When GaNiTi (space group No. 189) is calculated with WC, the density of states within about 0.2 eV of the Fermi level is 0.620 states/eV per atom.
We ran LDA on Zr2Ni3Si4 (space group P-3m1) (remark: doubtful: the average over energy may be far from the value at the Fermi level itself, and can even change the other way) and found that its density of states within about 0.2 eV of the Fermi level is 0.419 states/eV per atom.
We ran GGA-PBEsol on SmKSe2 (space group No. 166) (+1% uniaxial strain parallel to [11-20]) and found that its net moment is 1.25 μB per atom.
We ran r²SCAN on AgPtF6 (space group No. 148) (uniaxially strained by +3% along [1-100], zero transverse strain) and found that its mean distance to the nearest neighbour is 1.977 Å, its shortest distance from F to its first shell of neighbours is 1.936 Å and its longest distance from F to its first shell of neighbours is 1.936 Å.
When InSr2 (space group No. 189) is calculated with GGA-PBEsol, the shear modulus (Hill average) is 9.81 GPa, the Young's modulus (Hill average) is 25.73 GPa, the elastic constant C11 is 36.53 GPa, the elastic constant C12 is 16.35 GPa, the elastic constant C13 is 19.67 GPa and the elastic constant C33 is 23.76 GPa.
When C6H2Br2N2O (space group P212121) (at 3 GPa) is calculated with HSE12s, the calculated band gap is 2.46 eV.
We ran PET-OMat-S (machine-learned potential) on ordered Sc0.4In0.4Ga0.2N (space group No. 160) and found that its energy of formation is -0.65 eV per atom.
When Cu2BaO4 (space group No. 88) is calculated with GGA-PBEsol, the energy of formation is -1.22 eV per atom.